First-principles data

Calculations on sodalite-type Mg$_4$P$_6$N$_{12}$S with r²SCAN yield a constant-volume specific heat capacity at 298 K of 0.688 J/g·K.
Calculations on Mg$_3$MoO$_6$ [R3] with r²SCAN yield a constant-volume specific heat capacity at 298 K of 0.692 J/g·K.
Calculations on ordered Hf$_{0.5}$Ti$_{0.5}$O$_2$ [P$\bar{1}$] with r²SCAN yield a constant-volume specific heat capacity at 298 K of 0.381 J/g·K.
Calculations on InCr(BO3)2 [R-3] with r2SCAN+U yield a constant-volume specific heat capacity at 298 K of 0.535 J/g·K.
Calculations on Ga2SeS2 [Cc] with r²SCAN yield a constant-volume specific heat capacity at 298 K of 0.400 J/g·K.
With r²SCAN, we obtain for SrBi$_2$O$_3$(TeO$_3$) [R3] a constant-volume specific heat capacity at 298 K of 0.291 J/g·K.
Calculations on BaHg$_2$O$_2$Cl$_2$ [P4/mbm] with r²SCAN yield a constant-volume specific heat capacity at 298 K of 0.246 J/g·K.
With r²SCAN, we obtain for phenacite (beryllium silicate) a constant-volume specific heat capacity at 298 K of 0.856 J/g·K.
With r2SCAN+rVV10, we obtain for CH$_4$LiN$_3$ (lithium guanidinate) [P2$_1$/c] a constant-volume specific heat capacity at 298 K of 1.41 J/g·K.
Calculations on Ba$_3$AlAs$_3$ [Cmce] with r2SCAN+rVV10 yield a constant-volume specific heat capacity at 298 K of 0.252 J/g·K.
Calculations on Ta$_2$O$_5$ (tantala) [C2/m] with r2SCAN+rVV10 yield a constant-volume specific heat capacity at 298 K of 0.300 J/g·K.
With r²SCAN, we obtain for NaHSO$_4$ (sodium hydrogen sulfate) [P2$_1$/c] a constant-volume specific heat capacity at 298 K of 0.878 J/g·K.
With r2SCAN+rVV10, we obtain for RbGdSe$_2$ [R$\bar{3}$m] a constant-volume specific heat capacity at 298 K of 0.242 J/g·K.
Calculations on Cr2TiO4 [I41/amd] with r2SCAN+U yield a constant-volume specific heat capacity at 298 K of 0.616 J/g·K.
Calculations on DyCoO$_3$ (dysprosium cobaltite) [Pnma] with r2SCAN+U yield a constant-volume specific heat capacity at 298 K of 0.345 J/g·K.
Calculations on Ba$_4$CoRe$_2$O$_{12}$ [R$\bar{3}$m] with r2SCAN+U yield a constant-volume specific heat capacity at 298 K of 0.323 J/g·K.